DFT results

We ran HISS on the (11-20) Ac2S2Te surface in P-3m1, #164 (9.7 Å thick) and found that its valence band maximum below the vacuum level is 5.1 eV. We ran r2SCAN+SOC on H_i^{0} in PdAu14In in Amm2, #38 (vs. pure elements, 32 atoms/cell) (remark: doubtful: it includes the strain energy of another functional's geometry) and found that its formation energy E_f is 0.6 eV. When a 2D sheet of ZrWMoS6 in Cm, #8 (2-layer) is calculated with r2SCAN+D3(BJ), the theoretical minimum vertical band gap is 0.461 eV. We ran PBEsol on Fe_Al (site 1 of 2) in monocalcium aluminate (CaAl2O4) in P21/m, #11 (1/8 substitution) and found that its net spin magnetisation per cell is 5 μ_B and its largest single-site spin moment (m_max) is 3.829 μ_B. When Co substituting for Al in Ti2AlN in P63/mmc (1 in 8) is calculated with PBEsol, the D(E) averaged from about 0.4 eV below to about 0.4 eV above EF is 0.487 states/eV per atom. We ran PET-OMat-S (machine-learned potential) on CoNi3Cu2 in P-3m1, #164 and found that its volume is 11 Å³/atom. When Cd_Mg (site 2 of 2) in Mg2Zn5S7 in R3m, #160 (1/6 substitution) is calculated with r2SCAN, the lattice parameter along the a axis is 3.863 Å, the c lattice constant is 66.75 Å, the average nearest-neighbor distance at the 4-coordinate dopant site is 2.507 Å and the volume change per atom is 0.545 %. We ran HSE06 on the (0 0 1) CaIrGaAl surface in C2/m, #12 (7.1 Å thick) (remark: doubtful: it includes the strain energy of another functional's geometry) and found that its E_surf is 1.0 J/m². When the (1 0 0) LaIr2SnSb surface in P4/nmm, #129 (4.4 Å thick) is calculated with r2SCAN+SOC, the E_surf is 0.9 J/m². We ran PBEsol on the (1 1 0) Mn4CuAl5 surface in P4/mmm, #123 (3.9 Å thick) and found that its E_surf is 2.0 J/m². When Fr3RbCu3Ag in Fmmm is calculated with BEEF-vdW (remark: doubtful: it includes the strain energy of another functional's geometry), the ΔHf is 0.2 eV atom⁻¹. We ran PBEsol on Zr4SeS7 in R3m, #160 and found that its volume is 23 Å³/atom.